Computed values

Calculations on an O atom (bonded to 2 Si at 1.64 to 1.75 Å and 1 Ti at 2.18 Å; 3.3 Å from the defect's centre; 2.1 Å into the amorphous SiO2 from the electrode's outer plane) at F on O's site (2.0 Å into the amorphous SiO2 from the electrode's outer plane) in a stack of amorphous SiO2 between TiN(001) electrodes with 1.7 more O per nm² with PBEsol ΔSCF on r2SCAN geometries (remark: atoms' shifts narrowly missed their lab check; one small model of the interface; the oxide's binding energies are probably too high) yield an O 1s BE (vs. E_F, calibrated to one measured line) of 532.64 eV.
Calculations on the reaction cyclo[C(CH2CH3)CH2CH2CH2CH]* → cyclo[C(CH2CH3)CH2CH2CHCH]* + H* on Al-terminated NiAl(100) with rev-vdW-DF2 yield a C-H bond length in the transition state (breaking bond) of 1.86 Å, a magnitude of the imaginary vibrational wavenumber at the saddle point, slab kept rigid of 469 cm-1, a net adsorbate charge at the transition state from Bader analysis of -1.57 e and a zero-point vibrational energy correction to the forward reaction barrier of -0.15 eV.
With HSE06, we obtain for the lanthanum-scandium pair (La_Hf–Sc_Hf) in ordered Hf0.5Zr0.5O2 (space group Pc) (polar orthorhombic phase, Hf and Zr in alternate (001) planes, charge -1, spin 1/2, about C1 symmetry, nucleus: Hf with 7 O at 2.05 to 2.20 Å, 3.12 Å from the atom with the most spin) (remark: this charge is never the stable one; the isotropic part lacks core polarization) a hafnium-177 hyperfine interaction tensor eigenvalue closest to zero of -7.78 MHz, a ¹⁷⁷Hf A-tensor eigenvalue of intermediate magnitude of -8.02 MHz and a principal component of A(¹⁷⁷Hf) with the largest absolute value of -8.69 MHz.
Calculations on a surface Hf atom (bonded to 5 O, and to 2 F of the adsorbate; 1.1 Å below the adsorbate-free surface's top heavy atom) beside reacted NF3 (split into N (on O) and 3 × F (on Hf)) on clean (001)-oriented monoclinic HfO2 surface (coverage 0.95 per nm²) with r2SCAN+rVV10 (remark: the surface is metastable, as it has a lower form; other products may be lower) yield a length of the shortest hafnium–oxygen bond of 2.00 Å, a longest Hf-O bond distance of 2.28 Å, a shortest Hf–F bond length to the adsorbate of 2.09 Å and a longest surface–adsorbate Hf–F bond of 2.19 Å.
With harmonic transition-state theory on optB88-vdW//rev-vdW-DF2, we obtain for Ni(CH2CHCH2)(CH2CHCH)_ad → Ni(CH2CHCH2)_ad + CH2CHCH_ad on NiSi(010) (Ni/Si-term., b < a < c) (remark: the same calculation in rev-vdW-DF2 missed its lab check on barriers) a log10 of the forward rate coefficient in s⁻¹ at 200 °C of 6.2, a log10 of the forward rate coefficient in s⁻¹ at 300 °C of 7.4, a log10 of the forward rate coefficient in s⁻¹ at 400 °C of 8.3 and a lg(k_rev/s⁻¹) at 300 °C, site-normalised, unit coverages of 0.9.
With r2SCAN+rVV10, we obtain for an isolated TiO2(110) slab of 4 cation planes built from the α-PbO2-like Pbcn phase (indexed on a 4.5 × 5.5 × 4.9 Å cell, with 2 HF taken up on each face per 35 Å² cell) (remark: not checked against measurements) a cation Bader charge averaged over cation layer 1 on both sides (layer 1 = outermost) of 2.38 e and a cation Bader charge averaged over cation layer 2 on both sides (layer 1 = outermost) of 2.35 e.
With RPBE//rev-vdW-DF2, we obtain for the reaction SiCl3CH3* → SiCl2CH3* + Cl* on Co(0001) (remark: not checked against measurements) an energy of reaction with all species adsorbed separately of -0.86 eV.
With rev-vdW-DF2, we obtain for SiHCl3 adsorbed on Si-terminated CoSi2(111) precovered with 3.4 ethylcyclopentadienyl (EtCp) per nm² (1.49 nm² cell) (remark: the layer has a lower arrangement that the search missed) a Cl–Si bond length in the adsorbate of 2.05 Å and a Si–H bond length in the adsorbate of 1.47 Å.
Calculations on the gallium-vacancy pair (Ga_Mg–v_O) in MgO (space group Fm-3m) (charge 0, spin 1/2, about C4v symmetry, nucleus: Mg with 6 O at 2.03 to 2.12 Å, 4.25 Å from the atom with the most spin, mean of 4 alike) with PBEsol on HSE06 geometries (remark: the isotropic part lacks core polarization) yield an isotropic HFCC of magnesium-25 of -3.08 MHz and an axial component b of the ²⁵Mg hyperfine tensor (A_∥ = A_iso + 2b) of -0.21 MHz.
Calculations on a surface Zr atom (bonded to 6 O, and to O of the adsorbate; 1.1 Å below the adsorbate-free surface's top heavy atom) beside intact adsorbed N2O on clean (-111)-oriented monoclinic ZrO2 surface (coverage 0.75 per nm²) with PBEsol ΔSCF on r2SCAN+rVV10 geometries (remark: its lab check passed, but had no case like this; less sure for a transition metal in a compound) yield a ΔE_B(Zr 3d5/2) relative to the substrate line of 0.21 eV.
With r2SCAN, we obtain for a nitrogen dangling bond with two Si neighbours and one Ga neighbour plus an added F atom, near the interface of Si3N4 grown on the polar faces of Al0.25Ga0.75N (1.1 Å into the amorphous Si3N4 from interface 1, the metal face, (0001), of Al0.25Ga0.75N against Si3N4) (remark: one site in one model; one charge is only metastable; the glass itself may hold the carrier; a lower structure may be missing; the passivant doesn't stay bonded at the defect; the defect moves or rebonds away from this site; a nearby site is lower; a lower state of another sort isn't counted; the same calculation in HSE06 missed its lab check) a thermodynamic charge transition level ε(0/-1) referenced to the Al0.25Ga0.75N valence band maximum of 0.47 eV.
With PBEsol ΔSCF on r2SCAN+rVV10 geometries, we obtain for a C atom (in C2H5Al; bonded to 2 H, C and Al) of reacted AlEt3 (split into C2H5Al (on Ga and N) and 2 × C2H5 (on Ga)) on bare GaN(10-10) (coverage 1.01 per nm²) (remark: its lab check passed, but had no case like this; other products may be lower) a C 1s BE (vs. E_vac of the adsorbate-free surface, one-point calibration to experiment) of 289.37 eV.
Calculations on the arsenic interstitial (As_i) in ordered Mg0.25Zn0.75Se (space group P-43m) (an ordered alloy) with G0W0 from r2SCAN + r2SCAN relaxation energies (remark: a lower state may be missing; the guest may have taken a host atom's site; an unsure finite-size correction; the host's gap may be too narrow; not converged with the cell's size; not checked against measurements) yield a (3+/+) transition level above the valence band of 0.58 eV.
Calculations on HCOOH(ads) → COOH(ads) + H(ads) on Ru(0001) at a CH2CHCHCH2 precoverage of 2.0 nm⁻² (1.02 nm² cell) with harmonic transition-state theory on optB88-vdW//rev-vdW-DF2 (remark: the same calculation in rev-vdW-DF2 missed its lab check on clean surfaces' barriers; any barrier to entering the layer is left out) yield a log10 of the reactive sticking probability at 300 °C, assuming no blocking by the layer of 0.0.
With rev-vdW-DF2, we obtain for the surface reaction SiH3CH3(ads) → SiH2CH3(ads) + H(ads) on Co/Si-terminated CoSi(100) initially covered with 8.5 Cl adatoms per nm² (1.17 nm² cell) (remark: this method missed its lab check on clean surfaces' barriers; the surface itself rearranges; the layer rearranges into a higher form than its reference, and a lower one may exist) a reverse barrier height, E_b,rev, from products at infinite separation on the surface of 0.70 eV.
Calculations on a mercury substitutional (Hg_Ge) in diamond-cubic Ge (at the measured lattice, charge 0, spin 1, about C3v symmetry, nucleus: Ge with 4 Ge at 2.45 Å, 6.19 Å from the atom with the most spin, mean of 6 alike) with PBEsol on HSE06 geometries (remark: the ground state is unsure; probably depends on the cell's size; sensitive to the k-mesh) yield a ∫(ρ↑ − ρ↓) dV over the atom's Voronoi cell of 0.029 electrons.